Simulation summary

Compound, Theory, Remark, Compressional wave velocity [km s⁻¹], Transverse speed of sound [km s⁻¹]
amorphous BSiOx (B:Si = 57:43), r2SCAN+rVV10, a learned potential made the glass, 4.64, 2.75
amorphous Si66Al17B17 oxynitride with 54% N, r2SCAN+rVV10, a learned potential made the glass, 8.25, 4.74
amorphous SiBOx (Si:B = 61:39), r2SCAN+rVV10, a learned potential made the glass, 5.15, 2.97
amorphous B70Al30 oxynitride with 32% N, r2SCAN+rVV10, a learned potential made the glass, 6.88, 3.90
amorphous Si85B15 oxynitride with 85% N, r2SCAN+rVV10, a learned potential made the glass, 9.54, 5.54
amorphous B53Si47 oxynitride with 50% N, r2SCAN+rVV10, a learned potential made the glass, 7.55, 4.40
"amorphous Si-B-O-N (cation ratio Si:B = 76:24, N/(N+O) = 0.12)", r2SCAN+rVV10, a learned potential made the glass; the cells have voids, 6.06, 3.57
"amorphous B-Si-O-N (cation ratio B:Si = 53:47, N/(N+O) = 0.32)", r2SCAN+rVV10, a learned potential made the glass; the cells have voids, 6.28, 3.60
"amorphous Si-B-Al-O-N (cation ratio Si:B:Al = 57:31:12, N/(N+O) = 0.57)", r2SCAN+rVV10, a learned potential made the glass, 8.49, 4.86
"amorphous Si-B-O-N (cation ratio Si:B = 92:8, N/(N+O) = 0.6)", r2SCAN+rVV10, a learned potential made the glass, 8.61, 4.98
"amorphous Si-B-O-N (cation ratio Si:B = 92:8, N/(N+O) = 0.91)", r2SCAN+rVV10, a learned potential made the glass, 9.72, 5.61
"amorphous Si-La-B-O-N (cation ratio Si:La:B = 68:26:6, N/(N+O) = 0.45)", r2SCAN+rVV10, a learned potential made the glass, 5.80, 3.20
"amorphous Si-B-O-N (cation ratio Si:B = 85:15, N/(N+O) = 0.5)", r2SCAN+rVV10, a learned potential made the glass, 8.37, 4.80
"amorphous Si-B-O-N (cation ratio Si:B = 94:6, N/(N+O) = 0.35)", r2SCAN+rVV10, a learned potential made the glass; the cells have voids, 7.46, 4.33
amorphous SiBPOx (Si:B:P = 51:39:10), r2SCAN+rVV10, a learned potential made the glass, 4.93, 2.91
"amorphous Si-B-O-N (cation ratio Si:B = 68:32, N/(N+O) = 0.5)", r2SCAN+rVV10, a learned potential made the glass, 7.85, 4.47
"amorphous Si-B-Ca-O-N (cation ratio Si:B:Ca = 71:21:8, N/(N+O) = 0.2)", r2SCAN+rVV10, a learned potential made the glass, 6.06, 3.60
"amorphous Si-B-O-N (cation ratio Si:B = 73:27, N/(N+O) = 0.73)", r2SCAN+rVV10, a learned potential made the glass, 9.15, 5.29
amorphous SiBOx (Si:B = 70:30), r2SCAN+rVV10, a learned potential made the glass, 5.26, 3.19
"amorphous Al-B-O-N (cation ratio Al:B = 67:33, N/(N+O) = 0.24)", r2SCAN+rVV10, a learned potential made the glass, 7.80, 4.26
"amorphous Al-B-Zr-O-N (cation ratio Al:B:Zr = 70:25:5, N/(N+O) = 0.23)", r2SCAN+rVV10, a learned potential made the glass, 7.91, 4.34
"amorphous B-Si-O-N (cation ratio B:Si = 50:50, N/(N+O) = 0.08)", r2SCAN+rVV10, a learned potential made the glass, 5.10, 2.98
amorphous Si80B20 oxynitride with 40% N, r2SCAN+rVV10, a learned potential made the glass, 7.82, 4.51
amorphous Si64B30Ge6 oxide, r2SCAN+rVV10, a learned potential made the glass; the cells have voids, 5.22, 3.03
amorphous SiAlBMgOx (Si:Al:B:Mg = 49:17:17:17), r2SCAN+rVV10, a learned potential made the glass, 6.06, 3.47
amorphous Si65Ca19B16 oxynitride with 38% N, r2SCAN+rVV10, a learned potential made the glass, 6.96, 3.88
"amorphous Si-Ca-B-O-N (cation ratio Si:Ca:B = 62:26:12, N/(N+O) = 0.41)", r2SCAN+rVV10, a learned potential made the glass, 6.85, 3.85
amorphous Si67B19Al14 oxynitride with 60% N, r2SCAN+rVV10, a learned potential made the glass, 8.48, 4.88
amorphous Si67Zr24B9 oxynitride with 16% N, r2SCAN+rVV10, a learned potential made the glass, 5.90, 3.39
"amorphous Si-Ca-B-O-N (cation ratio Si:Ca:B = 71:19:10, N/(N+O) = 0.71)", r2SCAN+rVV10, a learned potential made the glass, 8.06, 4.55
"amorphous B-Si-O-N (cation ratio B:Si = 67:33, N/(N+O) = 0.5)", r2SCAN+rVV10, a learned potential made the glass, 7.19, 4.09
"amorphous Si-B-Mg-O-N (cation ratio Si:B:Mg = 79:13:8, N/(N+O) = 0.59)", r2SCAN+rVV10, a learned potential made the glass, 8.49, 4.88